| formula | space group | case | theory | remark | result |
|---|---|---|---|---|---|
| HfO2 (amorphous, bare surface) | - | S atom (in C2H5S; bonded to C, and to Hf of the surface) of reacted EtSH (split into C2H5S (on Hf) and H (on O)), surface coverage 0.84 nm⁻² | HSE06 ΔSCF on r²SCAN+rVV10 geometries | its lab check passed, but had no case like this; one small patch, and a learned potential made the glass; other products may be lower | S 2p3/2 BE (vs. E_vac of the adsorbate-free surface, one-point calibration to experiment) 166.45 eV |
| amorphous InGaZnO_x (In/Ga/Zn molar ratio 3/2/1) | - | O atom (bonded to 2 In and 2 Ga; 3.60 Å from the defect) at interstitial H (charge -1; as H on metal; nearest metals In at 1.8 Å, Ga at 2.4 Å, Ga at 2.9 Å, In at 2.9 Å and Zn at 3.0 Å) | LAK on r²SCAN geometries | such values missed their lab check; a learned potential made the glass; usually not the lowest form at this charge | oxygen-17 quadrupolar coupling C_Q -2.16 MHz |
| rutile tin dioxide | - | copper substitutional on tin, net spin moment: 2 μB for charge -1, 1 μB for charge -2 | HISS | - | configuration coordinate displacement ΔQ for the -1/-2 transition 1.44 amu^½ Å; largest atom displacement on changing charge state, -1/-2 0.14 Å |
| amorphous In3GaZn2O8 capped with amorphous Al2O3 | - | Al atom (bonded to 4 O at 1.74 to 1.80 Å; 4.0 Å from the defect's centre; 4.9 Å into the amorphous Al2O3 from the interface) at an O vacancy with added H (charge +3; 4.7 Å into the amorphous Al2O3 from the interface) in a stack | PBEsol ΔSCF on HSE06 geometries | atoms' shifts narrowly missed their lab check; one small model of the interface; includes a wider rearrangement of the stack; atoms move off their sites; the passivant doesn't stay bonded at the defect; the frozen core made Al's shifts 12% off in test molecules | Al 2p XPS peak shift toward higher binding energy from the average position inside the amorphous Al2O3 before the defect is introduced 1.01 eV; initial-state part of ΔE_B(Al 2p) w.r.t. the mean E_B of interior sites in amorphous Al2O3 with the defect absent 0.91 eV; screening contribution to the Al 2p binding-energy shift with respect to the average inside the a-Al2O3 without the defect 0.10 eV |
| corundum (aluminum oxide) | - | pair made of an yttrium substitutional on aluminum and an oxygen-site vacancy, net spin moment: 0 μB for charge 0, 1 μB for charge -1 | HISS | such values missed their lab check | structural relaxation energy of the q = 0 state from the atomic positions of the q = -1 state 1.31 eV; Huang–Rhys factor in charge state 0, starting from the geometry of charge state -1 23; 1D effective phonon energy ħΩ, charge 0, 0/-1 CCD 47 meV; structural relaxation energy of the q = -1 state from the atomic positions of the q = 0 state 1.35 eV; Huang–Rhys factor in charge state -1, starting from the geometry of charge state 0 24; 1D effective phonon energy ħΩ, charge -1, 0/-1 CCD 48 meV |
| PtAl2 (platinum dialuminide) | Fm-3m, no. 225 | carbon substitutional on platinum | r2SCAN meta-GGA | not checked against measurements; a lower pair with a displaced host atom isn't counted | formation energy relative to the most stable C site in the extreme Pt-rich limit, where a native defect has zero formation energy 0.07 eV |
| non-crystalline Ga-Zn oxide of metal composition Ga:Zn = 1:5 | - | Zn atom (bonded to 4 O at 1.95 to 2.08 Å) (the higher in coupling of 2 such), defect-free quenched configuration #5 | r²SCAN with semicore states | such values missed their lab check; a learned potential made the glass | C_Q(⁶⁷Zn) 19.8 MHz |
| reaction ScI3* + Al* → ScI2* + AlI* on Al/Sc-terminated Al3Sc(111) precovered with 16.4 Al per nm² | - | 1.16 nm² surface supercell | rev-vdW-DF2 | this method missed its lab check on clean surfaces' barriers; the surface itself rearranges | transition-state energy relative to that on the clean surface, both referenced to the gas phase 0.12 eV |
| SiMe2Cl2 adsorbed on bare monoclinic ZrO2(-111) | - | coverage 0.75 per nm², reacted: split into SiC2H6Cl (on O and Zr) and Cl (on Zr), 1 Si-Cl bond opened | rev-vdW-DF2//r²SCAN+rVV10 | not checked against measurements; other products may be lower | reactive adsorption energy from the gas (negative if exothermic) -2.39 eV |
| amorphous InGaZnO_x (In/Ga/Zn molar ratio 1/2/1) | - | O atom (bonded to 2 In and 1 Ga; to 3 In without the defect; 2.54 Å from the defect) at an O vacancy holding one H (charge -1; as H on metal; the missing O was bonded to 1 In and 2 Ga; nearest metals Ga at 1.9 Å, Ga at 1.9 Å, Zn at 3.0 Å, Ga at 3.1 Å and Ga at 3.2 Å) | r2SCAN meta-GGA | not checked against measurements; a learned potential made the glass; it may ionize in a larger cell; metals trap two of the electrons, and in HSE06 such forms are almost never as stable as charge +1; includes a lasting rearrangement of the glass; without the cell's charged background, about 0.2 eV higher per unit of positive charge; with the core hole its sign may differ | O 1s binding energy shift without final-state effects, relative to the O average in the defect-free film -0.51 eV; defect-induced initial-state shift in the O 1s binding energy of the same atom 0.41 eV |
| PtF6 + HI → PtF5I + HF (gas-phase protonolysis) | - | - | CCSD(T)//ωB97X-D3(BJ) | the same calculation in ωB97M-V missed its lab check on transition metals' reaction enthalpies; strong spin-orbit coupling is left out | molar reaction enthalpy Δ_rH at T = 298 K -214.7 kJ/mol |
| ZnTe (zinc telluride) | F-43m, no. 216 | pair made of a phosphorus substitutional on tellurium and interstitial hydrogen, charge 0, C3v symmetry, local vibrational mode: the 3rd highest of 7 found about its light atoms, 2-fold degenerate | RPBE at r²SCAN's lattice | the defect has a further local mode, which wasn't calculated | ω_harm (64-site cell, 1 k-point) 324 cm^-1 |
| Si_2O≡Si dangling bond near the Si(001)/HfO2 interface | - | 0.4 Å into the Si from interface 1, the upper (001) face of Si against HfO2, total charge 0, reaction: Si-H + H2O → Si-OH + H2 | r²SCAN + transition-state theory with a kT/h prefactor | one path at one site in one model; more than one step, with one saddle converged; not checked against measurements | log10 k_−1 (k_−1 in s⁻¹, reverse step, ZPE-corrected) at 125 °C -13.7; log10 k_−1 (k_−1 in s⁻¹, reverse step, ZPE-corrected) at 400 °C -2.6 |
| Pt2Si (diplatinum silicide) | I4/mmm, no. 139 | isolated [100] nanowire with a diameter of 1.09 nm, made, modeled as a periodic Pt16Si8 cell of 24 atoms | PBEsol on rescaled r²SCAN geometries | not checked against measurements | energy per atom relative to the bulk crystal at 0 K 0.641 eV/atom; surface excess energy based on nominal area at 0 K 1.83 J m⁻² |
| (101)-oriented α-cristobalite SiO2 with a single-silanol surface concentration of 4.9 × 10¹⁴ cm⁻² | - | Cl atom (in a molecule with no bond to the surface; bonded to Hf; one of 2 alike) of intact adsorbed HfCp2Cl2, surface coverage 0.61 nm⁻² | r²SCAN on r²SCAN+rVV10 geometries | - | Bader atomic charge q(Cl) in the electronic ground state -0.65 e; final-state partial charge on Cl from Bader analysis, including the charge of the core hole 0.07 e; screening electrons gained by the adsorbate with the core hole (Bader count, which overstates charge transfer) 0.05; CLS_max − CLS_min for Cl 2p3/2 over like atoms (initial state) 0.31 eV |
| non-crystalline In-Ga oxide of metal composition In:Ga = 3:1 | - | In atom (bonded to 5 O; to 6 O without the defect; 2.45 Å from the defect) at an O vacancy holding two H (charge 0; as two H on metals; the missing O was bonded to 3 In and 1 Ga; nearest metals In at 2.1 Å, Ga at 2.2 Å, In at 2.3 Å, In at 2.4 Å and In at 3.3 Å) | HSE06 on r²SCAN geometries | such values missed their lab check, which had only other elements; a learned potential made the glass | C_Q (e²qQ/h) of ¹¹⁵In -246 MHz |
| Ta4N5 | I4/m | Ca migration by the interstitial mechanism | r2SCAN meta-GGA | - | QTAIM charge of Ca in the ground-state configuration 1.28 e; magnetic moment of the calcium atom in the minimum-energy configuration 0 μB; ground-state relaxation volume 10.2 Å^3; shortest Ca–N interatomic distance in the most stable configuration 2.26 Å |
| the reaction Hf(CH3O)(MeCp)2(CH3)* → Hf(CH3O)(MeCp)2(CH2)* + H* on Hf/N-terminated HfN(100) | - | - | r²SCAN+rVV10//rev-vdW-DF2 | this method puts whole depositions too far uphill | energy change of the surface reaction, each species adsorbed on its own -0.13 eV |
| RhSi (rhodium silicide) | P213, no. 198 | one added atom of silicon, in a Rh site, the original Rh pushed off it | PBEsol + dilute-defect thermodynamics | not checked against measurements; a host atom left its site as it relaxed; may not be converged with the cell's size | effective defect formation energy in the stoichiometric compound at low temperature 5.24 eV |
| wurtzite AlN | P63mc | Zn on Al's site next to a vacancy of Al, net spin 2 μB at charge -2 and 1 μB at charge -3, in a metastable form at charge -3 | HISS | the pair isn't bound at some charges; such values missed their lab check | structural relaxation energy of the q = -2 state from the atomic positions of the q = -3 state 0.86 eV; Huang–Rhys factor in charge state -2, starting from the geometry of charge state -3 12; 1D effective phonon energy ħΩ, charge -2, -2/-3 CCD 63 meV; structural relaxation energy of the q = -3 state from the atomic positions of the q = -2 state 0.90 eV; Huang–Rhys factor in charge state -3, starting from the geometry of charge state -2 12; 1D effective phonon energy ħΩ, charge -3, -2/-3 CCD 68 meV |
| 4H-silicon carbide | - | interstitial chlorine, 4H polytype, +1 charge state, defect concentration 1×10²⁰ cm⁻³, free-carrier scattering neglected | HSE06 (partly with r²SCAN force constants) + T-matrix and Boltzmann transport | the same calculation in r2SCAN missed its lab check on dopants that give free carriers; the defect's scattering is probably a little low | in-plane (⊥ c) lattice thermal conductivity at room temperature 231 W/m-K; κ_L ∥ c at room temperature 201 W/m-K |
| reactant complex of the gas-phase abstraction Al(CH3CH(CH3)O)(CH3)2 + O → Al(CH3CH(CH3)O)(CH2)(CH3) + OH | - | in the S = 1 spin state | ωB97M-V//ωB97X-D3(BJ) | not checked against measurements | H(298 K) − ΣH(free reactants, 298 K) -146.0 kJ/mol |
| reaction Ni(CH2CHCH2)(Cp)* → Ni(Cp)* + CH2CHCH2* on Ni/Si-terminated NiSi(111) precovered with 7.8 Ni per nm² | - | 1.16 nm² surface supercell | harmonic transition-state theory on optB88-vdW//rev-vdW-DF2 | the same calculation in rev-vdW-DF2 missed its lab check on clean surfaces' barriers; the barrier may be far too high, as the top wasn't joined to the reactant; a lower path, on which other bonds change too, may exist; no saddle, as the path falls straight to the products; may be too fast, as any rise to the separated fragments isn't counted | log10 of the probability of reaction per surface impingement from the gas at 300 °C 0.0 |
| diffusion of the interstitial N along the (011) twin boundary in C54 TiSi2 | - | cell setting with a < b < c | r2SCAN meta-GGA | not checked against measurements | migration barrier E_m, [100] direction 1.08 eV; migration barrier E_m, [01-1] direction 0.97 eV; migration barrier along the easiest direction, referenced to bulk 0.04 eV; migration barrier in the easiest direction minus the bulk's, plus the segregation energy -0.27 eV |
| one Pt atom on free-standing monolayer 1H-MoS2 with one S vacancy in the upper face, at 4% biaxial tension | - | where it lands from above, in a periodic sheet of 80 atoms | HSE06+rVV10 on r²SCAN+rVV10 geometries | - | highest occupied molecular orbital (HOMO) energy with respect to the vacuum on the atom's side of the sheet -6.07 eV; E_LUMO − E_vac (atom side) -4.87 eV |
| non-crystalline Ga-Zn oxide of metal composition Ga:Zn = 1:1 | - | O atom (neighbours Ga at 1.80 Å (which has 4 O), Ga at 1.87 Å (5 O), Ga at 1.88 Å (5 O)), pristine structure from quench run 2, 1 eV line broadening, absolute energy scale set by the measured peak of ZnO | r²SCAN with a full core hole | not checked against measurements; a learned potential made the glass | oxygen K-edge photoabsorption cross section at peak 1 of 3 1.07 Mb; cross section at the 2nd of 3 maxima in the O K-edge NEXAFS 1.01 Mb; σ_abs at the 3rd of 3 O K-edge peaks 0.76 Mb |
| one sulfur atom on free-standing monolayer hexagonal BN with a 21.8° tilt boundary made of pentagons and heptagons, with B–B bonds | - | defect relaxes to a structure with nonequivalent sides, one referred to as upper, at the TS for threading through | HSE06-D3(BJ) on r²SCAN+rVV10 geometries | bonds of the sheet break open; the gap may be that of the cell's other boundary | theoretical occupied–unoccupied gap at the Brillouin-zone centre (96-atom periodic sheet) 3.45 eV |
| Mo(CO)6* → Mo(CO)5* + CO* on silicon-terminated tetragonal MoSi2(112) with 4.8 preadsorbed H/nm² | - | 1.65 nm² surface supercell | harmonic transition-state theory on optB88-vdW//rev-vdW-DF2 | the same calculation in rev-vdW-DF2 missed its lab check on clean surfaces' barriers; may be too fast, as any rise to the separated fragments isn't counted | log10 of the forward rate constant in s⁻¹ at 200 °C 3.6; log10 of the forward rate constant in s⁻¹ at 300 °C 4.8; log10 of the forward rate constant in s⁻¹ at 400 °C 5.7 |
| β-Si3N4(0001) termination carrying 6.0 OH + 6.0 NH per nm² | - | surface O atom (bonded to H and Si, and to Mg of the adsorbate; donating an H bond to N; level with the adsorbate-free surface's top heavy atom) beside intact adsorbed MgCp2, surface coverage 0.67 nm⁻² | r²SCAN on r²SCAN+rVV10 geometries | the surface is metastable, as it has a lower form | Bader atomic charge q(O) in the electronic ground state -1.55 e; final-state partial charge on O from Bader analysis, including the charge of the core hole -0.94 e |
| wurtzite gallium nitride | - | tungsten substitutional on gallium, charge +1, spin 1, about C3v symmetry, nucleus: N with 4 Ga at 1.93 to 1.96 Å, 4.48 Å from the atom with the most spin, mean of 6 alike | r²SCAN on HSE06 geometries | in a test radical the isotropic part was over 25% off the all-electron value | ¹⁴N isotropic hyperfine coupling constant 0.81 MHz; ¹⁴N dipolar HFCC A_dip (A∥ = A_iso + 2A_dip) 0.11 MHz |
| NbP (niobium phosphide) | I41md, no. 109 | free-standing (100) slab, 0.67 nm thick,, 4 atomic planes, ordered array of 2.6 N adatoms per nm² on the upper surface | r2SCAN meta-GGA | magnetic here, unlike the bulk, perhaps spuriously | relaxed d_1,2 (top layer = 1) 1.630 Å; relaxed d_2,3 (top layer = 1) 1.743 Å; relaxed d_3,4 (top layer = 1) 1.549 Å |
| monoclinic Hf0.5Zr0.5O2:(N,F) (P21/c, N on 3.12% and F on 3.12% of anion sites) | - | unstressed, disorder represented by a single Hf16Zr16O60N2F2 quasirandom cell | r²SCAN+rVV10 | not checked against measurements | B_H 199 GPa; shear modulus (Voigt–Reuss–Hill average) 97 GPa |